{"compound": "H-terminated Ge(100)-(2×1) (one H per dimer atom)", "system": "recoil ejection of GeH from the surface, kick 25° from the outward normal at a random open azimuth to the group GeH as a whole, which has 3 Ge-Ge bonds to the surface and whose Ge lies 1.45 Å below the highest atom, 1.28 nm² cell at 0 K, one trajectory after a recoil of 7.703 eV", "method": "r2SCAN molecular dynamics", "atomic-sphere magnetic moment of the GeH group at t = 13.2 fs [μB]": 0.00, "atomic-sphere magnetic moment of the GeH group at t = 28.33 fs [μB]": 0.00, "atomic-sphere magnetic moment of the GeH group at t = 45.68 fs [μB]": 0.08, "atomic-sphere magnetic moment of the GeH group at t = 69.37 fs [μB]": 0.16, "atomic-sphere magnetic moment of the GeH group at t = 99.1 fs [μB]": 0.34, "atomic-sphere magnetic moment of the GeH group at t = 134.16 fs [μB]": 0.32}